Computed values

Calculations on the (11-20) surface plane of Hf<sub>4</sub>GeC<sub>2</sub>P (P-6m2) (5.0 Å film) with PBEsol yield a work function of 3.64 eV.
With HSE06, we obtain for a (110)-oriented film of CaNbRh<sub>2</sub> (about 9 Å thick (on the ordered crystal's own axes)) a work function of 3.66 eV.
Calculations on the (001) surface plane of TiIrGe (Pnma) (3.7 Å film) with HSE06 yield a work function of 3.51 eV.
With HSE06, we obtain for the (11-20) surface plane of Ag<sub>4</sub>Al<sub>3</sub> (R3m) (5.8 Å film) a work function of 4.16 eV.
Calculations on the (11-20) surface of UCu2P2 (P-3m1) (3.8 Å film) with PBEsol yield a work function of 3.89 eV.
Calculations on the (100) surface plane of BaRhB (P4/nmm) (9.7 Å film) with r2SCAN+SOC yield a work function of 2.74 eV.
With r2SCAN+SOC, we obtain for the (11-20) surface plane of MgGa (P-6m2) (9.5 Å film) a work function of 3.34 eV.
Calculations on the (110) surface plane of Pt<sub>5</sub>NiCu<sub>4</sub> (P4/mmm) (7.7 Å film) with HSE12 (remark: doubtful) yield a work function of 5.04 eV.
With HSE06, we obtain for a (110)-oriented film of PtAu<sub>3</sub> (about 8 Å thick ({100} on the underlying cubic axes)) a work function of 5.21 eV.
Calculations on the (311) surface plane of YbAl<sub>3</sub> (Pm-3m) (7.6 Å film) with PBEsol yield a work function of 3.53 eV.
With rMS-RPBEl, we obtain for the (10-11) surface plane of PdCu<sub>2</sub>Sn<sub>4</sub> (R-3m) (11.0 Å film) a work function of 4.16 eV.
With PBEsol, we obtain for the (110) surface plane of Ta<sub>4</sub>WRu (P4/mmm) (4.5 Å film) a work function of 4.53 eV.
With HSE06, we obtain for the (001) surface plane of MgCu<sub>4</sub>P<sub>2</sub> (P4<sub>2</sub>/mnm) (7.4 Å film) (remark: doubtful) a work function of 5.39 eV.
With HSE06, we obtain for the (10-10) surface plane of TiAl<sub>2</sub> (P6<sub>3</sub>/mmc) (8.8 Å film) a work function of 4.08 eV.
With vdW-DF2, we obtain for a (110) film of Ta5W4Ru (about 9 Å thick, with Ni for the outermost Ru) a work function of 4.92 eV.
Calculations on the (110) surface plane of SrCa<sub>2</sub>Al (P4mm) (10.9 Å film) with r2SCAN+rVV10 yield a work function of 2.80 eV.